According to HSE12, Eu2PBr [R-3m] has a largest on-site spin moment of 6.723 μB.
At the DFT-HSE06 level, LaAlTaNbO8 [P2] shows a crystal density of 6.513 g/cm^3, a ⟨d_NN⟩ of 1.930 angstrom, an a of 4.936 angstrom, a b lattice parameter of 5.714 angstrom, a unit-cell parameter c of 5.136 angstrom and an angle β between the conventional lattice vectors a and c of 92.24 degrees.
According to TPSS, a two-dimensional (2D) nanosheet of PoSbBr [P3m1] (N = 4 layers) (remark: doubtful) has a work function Φ of 6.38 eV.
At the DFT-HSE06 level, a Na_Ca center in Ca3AlO [Pm-3m] (1 out of 24) (remark: doubtful: it includes the strain energy of another functional's geometry) shows a substitution energy E_sub of 1.22 eV.
At the optB88-vdW level, a sheet of SrCdAsI [R-3m] (2 layers) shows a CBM depth below vacuum of 5.02 eV.
According to evGW0@PBEsol, ordered WSe1.5Te0.5 [P-6m2] has a computed largest spacing between adjacent energy levels near the Fermi level of 1.205 eV and a computed occupied-unoccupied gap of 1.205 eV.
According to DFT-PBEsol, Ga substituting for Ge (site 12 of 13) in SnGe13 [P1] (1 in 26) has a substitution energy E_sub of 0.08 eV.
At the HSE12s+SOC level, the (11-20) GaBNP surface [P3m1] (6.4 Å thick film) shows a CBM depth below vacuum of 3.33 eV.